DFT results

NbCu3Al in Cmcm, +1.5% uniaxial strain along [001] | PET-OMAD-S (machine-learned potential) | volume per atom 13.3 Å3/atom
HfZrCu2Ga2 in P-6m2, P-6m2 order with 75% unlike pairs | HSE06 | theoretical band gap 0.00 eV
tetragonal Al$_2$Co$_3$Fe in P4/mmm, +1% strain along the [001] axis, no transverse cell relaxation | PBEsol+SOC | total magnetic moment per atom 0.85 μ_B/atom
ZrIrPb in P-62m | PBEsol | lowest zone-centre optic mode frequency (negative when imaginary) 49.16 cm-1
tetragonal K$_2$NaO$_4$Sb in I$\bar{4}$ | PBEsol | theoretical smallest direct gap 2.740 eV
monoclinic HfK$_2$Li$_2$Te$_4$ in C2/m | HISS | bulk modulus K 26 GPa
SrCu2Ga2 in P4/nmm | HSE06 | volume per atom 19.4 Å3/atom
Ti2RuNi2Pt5 in P4/mmm | PET-OMat-S (machine-learned potential) | bulk modulus K 209 GPa
Ba2CaScTi2O9 in P-3m1 | r2SCAN | formation enthalpy -3.28 eV per atom
orthorhombic Ge$_2$Ti in Pnma, in the unit cell of WGe$_2$ | optB86b-vdW (remark: doubtful: a control may not isolate what it is meant to, or may not be quite as described) | density of electronic states g(E) within roughly 0.4 eV on either side of the Fermi level 0.412 states/eV per atom
SrLa2PbO6 in R-3 | r2SCAN | theoretical smallest direct gap 3.415 eV
D03 AlCu$_3$ | SCAN+rVV10 | volume per atom 11.8 Å3/atom
TiPt2Al in P4/mmm | PBEsol | bulk modulus K 212 GPa
V4TaC5 in I4/m | PET-OMat-S (machine-learned potential) (remark: without LO-TO splitting) | maximum zone-center phonon frequency (no LO-TO splitting) 727 cm-1
In5Ga2PSb6 in R3m, +2% biaxial strain in the (0001) plane | vdW-DF2 | volume per atom 37.5 Å3/atom
Fe4Pt in I4/m, spins up-up-down | PBEsol+SOC | theoretical band gap 0.00 eV